First-principles data

formula	symmetry	system	functional	result
InGaZnO4	P2/m	interstitial H next to interstitial O, Ga and Zn ordered in rows, charge +1, C1 symmetry	HSE06 at r2SCAN's lattice	H-O bond distance at the defect site 0.984 angstrom; d(H···O) from the defect H to the closest acceptor it faces 1.758 angstrom; d(O–O) at the defect 1.420 angstrom
α-quartz SiO2(0001) with 9.7 geminal silanols per nm²	-	etch step (*O)SiF3 + H2S(g) → *OH + SiF3(SH)(g) (H2S breaking the last Si-O back bond; once the site has reacted with 1 HF), 1.44 nm² cell	r2SCAN+rVV10	product O-H bond length (new bond) 0.98 angstrom